Simulation summary

1. N-adsorbed Ir(100) (θ = 13.6 N/nm², initially adsorbate-free surface), A = 1.18 nm² per surface cell: rev-vdW-DF2//r²SCAN+rVV10 (remark: a rebuilt layer, which a real surface needn't reach; r2SCAN+rVV10 missed its lab check on level shifts) work function (WF) 5.71 eV, modification-induced work function change, ΔΦ -0.10 eV
2. initially bare Nb(110), after adsorbing 26.1 H per nm², 0.92 nm² cell: RPBE//r²SCAN+rVV10 (remark: r2SCAN+rVV10 missed its lab check on level shifts) work function (WF) 4.20 eV, modification-induced work function change, ΔΦ -0.19 eV
3. NiSi in Pnma, free-standing 1.28 nm thick (100) film, 20 atomic layers, both faces Si-terminated and cut 0.87 Å above the next Ni layer, with 5.4 O atoms/nm² adsorbed in an ordered layer on the top face: r2SCAN meta-GGA (remark: this method missed its lab check on elements' work functions) average work function of the top and bottom surfaces 5.48 eV
4. an adlayer of CH3O on Al/Cu-terminated θ-CuAl2(101), 1.41 nm² cell: rev-vdW-DF2 (remark: lies above a mixture of thinner and denser layers in rev-vdW-DF2) surface work function at 2.8 adsorbates/nm² 3.71 eV, mean Bader partial charge summed over each adsorbate, at 2.8 adsorbates per square nanometer -0.85 e
5. OsSi in Pm-3m, free-standing 2.91 nm thick (110) film, 14 atomic layers: RPBE on rescaled r²SCAN geometries (remark: this method missed its lab check on elements' work functions) WF 4.92 eV
6. TiN(100) + 2.8 S/nm² (adsorbed on the bare surface), A = 0.71 nm² per surface cell: RPBE//r²SCAN+rVV10 (remark: a rebuilt layer, which a real surface needn't reach) work function (WF) 5.60 eV, modification-induced work function change, ΔΦ 2.96 eV
7. silver in Fm3̄m, freestanding (111) thin film (t = 1.19 nm), 5 layers of atoms, upper face decorated with ordered hydrogen adatoms at an areal density of 6.9 nm⁻²: PBEsol on rescaled r²SCAN geometries (remark: this method missed its lab check on elements' work functions) average work function of the top and bottom surfaces 4.64 eV
8. Al3Hf in I4/mmm, free-standing 1.15 nm diameter [100] nanowire, D022 structure, 24 atoms per repeat, as Al18Hf6: PBEsol on rescaled r²SCAN geometries (remark: this method missed its lab check on elements' work functions; partly reconstructed from the ideal cut) WF 3.92 eV
9. ditantalum silicide in I4/mcm, freestanding (110) thin film (t = 0.29 nm), slab of 3 atomic layers cleaved to leave Ta 0.75 Å above the underlying Si plane on each face: RPBE on rescaled r²SCAN geometries (remark: this method missed its lab check on elements' work functions; the relaxation wasn't fully converged) WF 3.88 eV
10. an adlayer of CH3O on Al/Cu-terminated η2-CuAl(001) (axes b < c < a), 1.23 nm² cell: rev-vdW-DF2 (remark: the surface itself rearranges) surface work function at 4.1 adsorbates/nm² 3.33 eV, mean Bader partial charge summed over each adsorbate, at 4.1 adsorbates per square nanometer -0.92 e, surface work function at 5.7 adsorbates/nm² 3.25 eV, mean Bader partial charge summed over each adsorbate, at 5.7 adsorbates per square nanometer -0.89 e
11. TiAl in P4/mmm, free-standing 1.14 nm diameter [110] nanowire, indices of the four-atom cell, 18 atoms per repeat, as Al9Ti9: RPBE on rescaled r²SCAN geometries (remark: this method missed its lab check on elements' work functions) WF 3.95 eV
12. hafnium disilicide in Cmcm, unsupported nanowire of diameter 0.82 nm with its axis along [001], made, 12 atoms per unit cell, composition Hf₄Si₈: RPBE on rescaled r²SCAN geometries (remark: this method missed its lab check on elements' work functions) WF 3.99 eV
13. an adlayer of atomic N on Al/Ru-terminated RuAl(110), 1.01 nm² cell: rev-vdW-DF2 (remark: the surface itself rearranges; may be far too high, as forms that rebuild the surface were set aside) surface work function at 14.8 adsorbates/nm² 4.67 eV, mean Bader partial charge summed over each adsorbate, at 14.8 adsorbates per square nanometer -1.59 e, surface work function at 15.8 adsorbates/nm² 6.04 eV, mean Bader partial charge summed over each adsorbate, at 15.8 adsorbates per square nanometer -1.09 e
14. BH adlayer on the Rh(100) surface, lateral cell area: 1.16 nm²: rev-vdW-DF2 surface work function at 16.3 adsorbates/nm² 5.22 eV, mean Bader partial charge summed over each adsorbate, at 16.3 adsorbates per square nanometer 0.17 e, surface work function at 21.5 adsorbates/nm² 4.37 eV, mean Bader partial charge summed over each adsorbate, at 21.5 adsorbates per square nanometer 0.14 e, surface work function at 23.2 adsorbates/nm² 4.27 eV, mean Bader partial charge summed over each adsorbate, at 23.2 adsorbates per square nanometer 0.13 e
15. purple plague in Fm3̄m, unsupported nanowire of diameter 0.48 nm with its axis along [100], made, 6 atoms per unit cell, composition Al₄Au₂: r2SCAN meta-GGA (remark: this method missed its lab check on elements' work functions) WF 4.02 eV
16. cobalt in P6₃/mmc, freestanding (0001) thin film (t = 1.19 nm), 6 layers of atoms, upper face decorated with ordered chlorine adatoms at an areal density of 9.6 nm⁻²: r²SCAN on rescaled PBEsol geometries (remark: this method missed its lab check on elements' work functions) average work function of the top and bottom surfaces 4.86 eV
17. Pd2Al3 in P-3m1, free-standing 1.2 nm diameter [2-1-10] nanowire, 30 atoms per repeat, as Al18Pd12: RPBE on rescaled r²SCAN geometries (remark: this method missed its lab check on elements' work functions) WF 4.21 eV
18. S-adsorbed Au(100) (θ = 5.9 S/nm², initially adsorbate-free surface), A = 1.34 nm² per surface cell: rev-vdW-DF2//r²SCAN+rVV10 (remark: a rebuilt layer, which a real surface needn't reach; r2SCAN+rVV10 missed its lab check on level shifts) work function (WF) 5.65 eV, modification-induced work function change, ΔΦ 0.34 eV
19. ZrN(100) + 2.4 Cl/nm² (adsorbed on the bare surface), A = 0.84 nm² per surface cell: RPBE//r²SCAN+rVV10 work function (WF) 4.38 eV, modification-induced work function change, ΔΦ 2.26 eV
20. S-adsorbed Al(100) (θ = 3.1 S/nm², initially adsorbate-free surface), A = 1.27 nm² per surface cell: rev-vdW-DF2//r²SCAN+rVV10 (remark: a rebuilt layer, which a real surface needn't reach; r2SCAN+rVV10 missed its lab check on level shifts) work function (WF) 4.67 eV, modification-induced work function change, ΔΦ 0.23 eV
21. Al₃Ir in P6₃/mmc, freestanding (112̄0) thin film (t = 0.64 nm), thickness of 3 atomic planes: r2SCAN meta-GGA (remark: this method missed its lab check on elements' work functions) WF 4.68 eV
22. H-adsorbed Ru(101̄0) (θ = 17.4 H/nm², initially adsorbate-free surface), A = 0.92 nm² per surface cell: RPBE//r²SCAN+rVV10 (remark: r2SCAN+rVV10 missed its lab check on level shifts; r2SCAN+rVV10's magnetism here may be an artefact) work function (WF) 4.95 eV, modification-induced work function change, ΔΦ 0.38 eV
23. Ni₂Al₃ in P3̄m1, unsupported nanowire of diameter 1.08 nm with its axis along [21̄1̄0], made, 27 atoms per unit cell, composition Al₁₆Ni₁₁: RPBE on rescaled r²SCAN geometries (remark: this method missed its lab check on elements' work functions) WF 4.07 eV
24. OsAl in Pm3̄m, unsupported nanowire of diameter 0.59 nm with its axis along [100], made, 6 atoms per unit cell, composition Al₃Os₃: PBEsol on rescaled r²SCAN geometries (remark: this method missed its lab check on elements' work functions) WF 4.30 eV
25. ScAl in Pm3̄m, unsupported nanowire of diameter 1.32 nm with its axis along [100], made, 24 atoms per unit cell, composition Al₁₂Sc₁₂: r2SCAN meta-GGA (remark: this method missed its lab check on elements' work functions; magnetic here, unlike the bulk, perhaps spuriously) WF 3.61 eV
26. hafnium nitride in Fm3̄m, unsupported nanowire of diameter 0.61 nm with its axis along [111], made, 20 atoms per unit cell, composition Hf₁₀N₁₀: r2SCAN meta-GGA (remark: this method missed its lab check on elements' work functions; partly reconstructed from the ideal cut; magnetic here, unlike the bulk, perhaps spuriously; counted from a Fermi level inside its gap) WF 3.05 eV
27. RhSi in Pnma, free-standing 0.77 nm thick (010) film, 5 atomic layers: r2SCAN meta-GGA (remark: this method missed its lab check on elements' work functions; magnetic here, unlike the bulk, perhaps spuriously) WF 4.84 eV
28. MoSi2 in I4/mmm, free-standing 2.04 nm diameter [100] nanowire, 78 atoms per repeat, as Mo26Si52: r2SCAN meta-GGA (remark: this method missed its lab check on elements' work functions; magnetic here, unlike the bulk, perhaps spuriously) WF 4.55 eV
29. Cl-adsorbed Pd(111) (θ = 15.3 Cl/nm², initially adsorbate-free surface), A = 0.79 nm² per surface cell: rev-vdW-DF2//r²SCAN+rVV10 (remark: a rebuilt layer, which a real surface needn't reach; its electronic state is in doubt; r2SCAN+rVV10 missed its lab check on level shifts; r2SCAN+rVV10's magnetism here may be an artefact) work function (WF) 6.07 eV, modification-induced work function change, ΔΦ 0.57 eV
30. Cu in Fm-3m, free-standing 1.07 nm thick (100) film, 6 atomic layers, with 7.8 Cl atoms/nm² adsorbed in an ordered layer on the top face: RPBE on rescaled r²SCAN geometries (remark: this method missed its lab check on elements' work functions) average work function of the top and bottom surfaces 4.81 eV